Calculated properties

r2SCAN+rVV10 predicts that ThGeSe in P4/nmm has a magnetization M of 0.00 μB/atom.

r²SCAN predicts that Sr2CaTeO6 in R-3 has a formation energy of -2.61 eV per atom.

r²SCAN gives Mg2ZnCl6 in I-42d a crystal density of 2.17 g cm⁻³, a ΔE vs. competing phases of 71 meV/atom and a cohesive energy of 3.24 eV per atom.

DFT-LDA predicts that LiSrPd4 (130) in Cmmm has a workfunction of 3.66 eV.

r²SCAN predicts that SrPdO2 (102) in P4/mmm has an E_surf of 1.15 J/m².

r2SCAN+rVV10 predicts that BaRhSi in P4/nmm has a formation energy of -0.83 eV per atom.

r²SCAN predicts that the (103) surface of Ce2AsN2 in I4/mmm has an E_surf of 0.35 J/m².

Band-to-band tunnelling model with HSE06 gap and PBE momentum matrix elements predicts that GaN (3C polytype, 22 µm layer, dopant conc. 2E+15 cm⁻³) (remark: an upper limit) has a common logarithm of the tunnelling current at the onset of breakdown of -20 A/cm².

r²SCAN predicts that ordered Sr0.5Ca0.5Pd (331) in Fm-3m has an E_surf of 0.76 J/m².

PBEsol predicts that HfO2: polar orthorhombic HfO2 with 1 O, 1 Si, 1 Y and 1 H added, and 2 Hf removed, in charge state −2, structure 3add8c has a ΔE vs. initial structure of 0.13 eV.

r²SCAN predicts that ScPd2Si2 in I4/mmm has a cell volume per atom of 16.0 Å3/atom.

r²SCAN predicts that Li2ZnF4 in P4122 has a formation energy of -2.92 eV per atom.

GGA-PBE predicts that the (10-12) facet of IrSi (iridium monosilicide) in P63/mmc (remark: perhaps lowered by a distortion) has an E_surf of 1.59 J/m².

r²SCAN gives ordered Mg0.5Zn0.5O in C2/m a crystal density of 5.32 g cm⁻³, a ΔE vs. competing phases of 47 meV/atom and a cohesive energy of 4.47 eV per atom.

r2SCAN+rVV10 predicts that tetragonal rubidium hexabromotellurate(IV) has a formation energy of -1.19 eV per atom.

r²SCAN gives monoclinic europium oxide hydroxide a cell volume per atom of 11.8 Å3/atom.

DFT-LDA predicts that ordered BaCd0.8Zn1.2O3 in C2/m has an ionisation energy of a hydrogen-like donor of 2.65 meV, an orbit radius of a donor electron in the hydrogenic model of 63.3 angstrom and an ε_static (point-charge screening) of 44.8.

r2SCAN predicts that Ge, doped with 10^20.12 cm⁻³ Ga, grown at 800 °C (remark: an upper limit) has a log10(compensating charge concentration [cm^-3]) of 12.

r²SCAN predicts that V6C2N in P-31m has a cell volume per atom of 10.6 Å3/atom.

GGA-PBE predicts that Ba2Rh in R-3m has a cell volume per atom of 42.9 Å3/atom.

r²SCAN gives Ga4As (10-12) in P-3m1 a workfunction of 4.74 eV.

r²SCAN gives a neutral missing Si atom in BaSi7N10 in Pc a ΔM_tot per vacancy of 0.00 μ_B.

DD-r2SCANH with spin-orbit coupling gives Li4MoO5 in P-1 a calculated E_gap of 5.21 eV.

r²SCAN predicts that Ca2ZnGe2O7 in P-421m has a magnetization M of 0.00 μB/atom.